Calculated properties

isolated slab with 6 metal-atom layers built from bulk ferroelectric Pca21 ZrO2 in the (111) orientation, polar axis c, with 1 × (OH⁻ added on the positive face and H⁺ added on the negative face), doped with 2 La for Zr and 1 O vacancy per 46 Å² cell, dopants in the outermost cation layer at the polarization's positive face by r²SCAN+rVV10 (remark: not checked against measurements) -> mean change on doping in the bond vectors of cation layer 1 (counted from the polarization's positive face) 0.53 Å, mean change on doping in the bond vectors of cation layer 2 (counted from the polarization's positive face) 0.13 Å, mean change on doping in the bond vectors of cation layer 3 (counted from the polarization's positive face) 0.03 Å, mean change on doping in the bond vectors of cation layer 4 (counted from the polarization's positive face) 0.01 Å, mean change on doping in the bond vectors of cation layer 5 (counted from the polarization's positive face) 0.00 Å, mean change on doping in the bond vectors of cation layer 6 (counted from the polarization's positive face) 0.00 Å